DFT results

SiH4(ads) → SiH3(ads) + H(ads) on Mo(321) at an I precoverage of 6.3 nm⁻², 1.11 nm² cell / optB88-vdW//rev-vdW-DF2 (remark: not checked against measurements; an adsorbed state may be short-lived; it may split as it lands) / ΔE_rxn (species adsorbed separately) -1.00 eV
reaction ScCp2* + H* → Sc(Cp)* + CpH* on Sc/Si-terminated ScSi(010) (axes c < a < b) / RPBE//rev-vdW-DF2 (remark: this method puts whole depositions too far uphill) / ΔE_rxn (species adsorbed separately) 1.77 eV
CH3CH2I(ads) → CH3CHI(ads) + H(ads) on Rh(111) at a Cl precoverage of 6.0 nm⁻², 1.01 nm² cell / optB88-vdW//rev-vdW-DF2 (remark: not checked against measurements) / ΔE_rxn (species adsorbed separately) 0.39 eV
Ge(100)-(2×1), with one F on each dimer atom, etch step (*Ge)GeF3 + HF(g) → *GeH + GeF4(g) (HF breaking the last Ge-Ge back bond; once the site has reacted with 2 F2), 1.28 nm² cell / r2SCAN+rVV10 (remark: not checked against measurements; may include the relief of strain in an etched pit; other bonds change too) / ΔE_rxn from isolated reactants to adsorbed products (before desorption) -0.13 eV / E_des of the gaseous product 0.60 eV
HI* → H* + I* on CO-precovered Ru(0001) (9.8 CO/nm²), 1.02 nm² cell / optB88-vdW//rev-vdW-DF2 (remark: not checked against measurements) / ΔE_rxn (species adsorbed separately) -1.67 eV
reaction Al(CH3CH(CH2)CH3)2(iPr-amd)* → Al(CH3CH(CH2)CH3)(iPr-amd)* + CH3CH(CH2)CH3* on Al-terminated NiAl(100), iPr-amd: N,N'-diisopropylacetamidinate / rev-vdW-DF2 (remark: this method puts whole depositions too far uphill) / ΔE_rxn (species adsorbed separately) -1.29 eV
surface reaction SiCl3CH2CHCH2_ads → SiCl2CH2CHCH2_ads + Cl_ads on NiSi(010) terminated by both Ni and Si atoms (axis convention b < a < c) / RPBE//rev-vdW-DF2 (remark: not checked against measurements) / ΔE_rxn (species adsorbed separately) -0.73 eV
reaction Co(CH3N(CH2)CH2CH2N(CH3)CH3)* → Co* + CH3N(CH2)CH2CH2N(CH3)CH3* on Al/Co-terminated CoAl(110) precovered with 2.2 I per nm², 0.91 nm² cell / r2SCAN+rVV10//rev-vdW-DF2 (remark: this method puts whole depositions too far uphill; the energy of spin polarization is rev-vdW-DF2's; the slab's lower magnetic state isn't used) / ΔE_rxn (species adsorbed separately) 0.73 eV
reaction SiH3Cl* → SiH3* + Cl* on Si-terminated IrSi(011) (axes b < a < c) precovered with 4.4 PF3 per nm², 1.57 nm² cell / r2SCAN+rVV10//rev-vdW-DF2 (remark: not checked against measurements; an adsorbed state may be short-lived) / ΔE_rxn (species adsorbed separately) -0.98 eV
decomposition of surface-bound ZnF2 to surface-bound ZnF and fluorine adatom on Pt(111) / rev-vdW-DF2 (remark: this method puts whole depositions too far uphill) / ΔE_rxn (species adsorbed separately) 0.16 eV
reaction SiH3CH3* → CH3* + SiH3* on Ru/Si-terminated CsCl-type RuSi(110) precovered with 7.2 Cl per nm², 0.97 nm² cell / RPBE//rev-vdW-DF2 (remark: not checked against measurements; the layer rearranges into a higher form than its reference, and a lower one may exist; the surface itself rearranges) / ΔE_rxn (species adsorbed separately) 0.61 eV
glassy InGaZnO4, reaction Ga-O + NH3 → Ga-NH2 + H-O of one molecule with one Ga-O bond, at one 1.91 Å bond picked for a low transition state, with the attacked Ga bonded to 5 O, and the leaving O to 2 Ga and 1 In at angles of 104° and 105° to the bond / rev-vdW-DF2 on r2SCAN+rVV10 geometries (remark: the same calculation in r2SCAN+rVV10 missed its lab check on reaction energies; a learned potential made the glass; other bonds change too; the search is unsure in glasses with a metal) / reaction energy ΔE referenced to the isolated molecule and the bare glass, negative if favorable 0.34 eV
reaction AlH(CH3)2* → Al(CH3)2* + H* on Al-terminated θ-CuAl2(001) precovered with 2.2 dmap per nm², 1.83 nm² cell, dmap: 1-dimethylamino-2-propoxide / RPBE//rev-vdW-DF2 (remark: this method puts whole depositions too far uphill; the layer rearranges into a higher form than its reference, and a lower one may exist; the surface itself rearranges) / ΔE_rxn (species adsorbed separately) 0.59 eV
H-covered InN(0001) surface, reaction In(CH3)3(g) + H* → In(CH3)2* + CH4(g) (exchange with a surface group; the molecule's C atom bonds to the surface group's H atom, and the rest of the molecule stays on the surface) at a surface In atom, H on three top atoms in four, 1.30 nm² cell / RPBE//r2SCAN+rVV10 (remark: not checked against measurements; a carrier lies partly on the slab's underside; its electronic state is in doubt; other bonds change too; the product isn't quite the equation's) / E_rxn (separated products vs. separated reactants) -0.94 eV / ΔE_des of the gaseous product -0.20 eV
the reaction CH2CCHC* → CH2C* + CHC* on Ir(111) precovered with 3.9 C per nm², 1.03 nm² cell / RPBE//rev-vdW-DF2 (remark: not checked against measurements; the layer rearranges into a higher form than its reference, and a lower one may exist; the search may have missed a lower arrangement of the layer) / ΔE_rxn (species adsorbed separately) 0.57 eV
the reaction Al(CH2CHCH2)(N(CH3)2)2* → Al(CH2CHCH2)(N(CH3)2)* + N(CH3)2* on Al-terminated Ni2Al3(10-11) / optB88-vdW//rev-vdW-DF2 (remark: this method puts whole depositions too far uphill) / ΔE_rxn (species adsorbed separately) -0.60 eV